{"compound": "GdO4Ru", "space_group": "Pc", "method": "r²SCAN", "bulk modulus K [GPa]": 159}
{"compound": "Ti3VN4", "space_group": "Pm-3m", "method": "r²SCAN", "bulk modulus K [GPa]": 289}
{"compound": "ordered Hf0.8Zr0.2C", "space_group": "I4/m", "method": "r²SCAN", "bulk modulus K [GPa]": 243}
{"compound": "LaNdMn2As2Te2", "space_group": "P3m1", "method": "r2SCAN+rVV10", "bulk modulus K [GPa]": 33}
{"compound": "I11Mn2Rb7", "space_group": "C2/c", "method": "r2SCAN+U+rVV10", "bulk modulus K [GPa]": 10}
{"compound": "B2Co2MnMo", "space_group": "P2_1/m", "method": "r²SCAN", "bulk modulus K [GPa]": 249}
{"compound": "magnesium cyanamide", "space_group": "P6_3/mmc", "method": "r2SCAN+rVV10", "bulk modulus K [GPa]": 109}
{"compound": "Ge2Pd", "space_group": "Pnnm", "method": "r²SCAN", "bulk modulus K [GPa]": 113}
{"compound": "Nb3Zn", "space_group": "Pm-3n", "method": "r²SCAN", "bulk modulus K [GPa]": 168}
{"compound": "CrTiO4", "space_group": "I-4", "method": "r2SCAN+U", "bulk modulus K [GPa]": 217}
{"compound": "Zr3O", "space_group": "P6322", "method": "r²SCAN", "bulk modulus K [GPa]": 141}
{"compound": "BaO7Sr2Tc2", "space_group": "I4/mmm", "method": "r²SCAN", "bulk modulus K [GPa]": 154}
{"compound": "O13Ti8", "space_group": "R-3", "method": "r2SCAN+U", "bulk modulus K [GPa]": 162}
{"compound": "AsKMn", "space_group": "P4/nmm", "method": "r2SCAN+rVV10", "bulk modulus K [GPa]": 33}
{"compound": "CoFeIrPt", "space_group": "P4/mmm", "method": "r²SCAN", "bulk modulus K [GPa]": 233}
{"compound": "Li2TlBi", "space_group": "P63/mmc", "method": "r2SCAN+rVV10", "bulk modulus K [GPa]": 32}
{"compound": "ZnGa2SnN4", "space_group": "Pc", "method": "r²SCAN", "bulk modulus K [GPa]": 174}
{"compound": "Ca2O3V", "space_group": "P-3m1", "method": "r2SCAN+U", "bulk modulus K [GPa]": 137}
{"compound": "Cu4S3Zn", "space_group": "C2", "method": "r²SCAN", "bulk modulus K [GPa]": 89}
{"compound": "AsBa3Sb", "space_group": "Pnma", "method": "r2SCAN+rVV10", "bulk modulus K [GPa]": 28}
{"compound": "TiV4W3", "space_group": "P-4m2", "method": "r²SCAN", "bulk modulus K [GPa]": 196}
{"compound": "Ca2Cu3Mn3O24Tc6Ti2", "space_group": "R-3", "method": "r2SCAN+U", "bulk modulus K [GPa]": 216}
{"compound": "I2O5W2", "space_group": "C2/c", "method": "r2SCAN+D4", "bulk modulus K [GPa]": 55}
{"compound": "CdAlBiSe", "space_group": "P3m1", "method": "r2SCAN+D4", "bulk modulus K [GPa]": 48}